First-principles data

crystal; case; theory; remark; diameter of the widest opening once the most weakly held molecule is removed [Å]; fraction of the surface covered by the molecules' van der Waals spheres; diameter of the widest opening [Å]; mean height of the molecules' top atoms above the surface [Å]
clean W(110) surface; full inhibitor layer of butanethiol (bound by BuSH → C4H9S* + ½ H2), 1.48 nm² cell, 6.1 molecules per nm²; r²SCAN+rVV10; -; 3.0; 0.99; 0.4; 8.1
clean Ru(10-10) surface; full inhibitor layer of aniline (bound by aniline → C6H6N* + ½ H2), 0.92 nm² cell, 3.3 molecules per nm²; r²SCAN+rVV10; this form may be reached only by further steps; 3.5; 0.98; 0.4; 3.7
non-crystalline HfO2 with 6.7 surface OH groups per square nanometer; full inhibitor layer of (dimethylamino)dimethyl(octyl)silane (bound by SiMe2(nOct)(NMe2) + H* → SiC10H23* + C2H7N), 1.19 nm² cell, 2.5 molecules per nm²; r²SCAN+rVV10; "one patch of a glass that a learned potential made; sensitive to the site; this layer may not form"; 1.9; 0.96; 1.6; 8.9
clean Cu(111) surface; full inhibitor layer of diethyl disulfide (bound by Et2S2 → 2 C2H5S*), 1.48 nm² cell, 2.7 molecules per nm²; r²SCAN+rVV10; -; 2.7; 0.95; 0.9; 5.3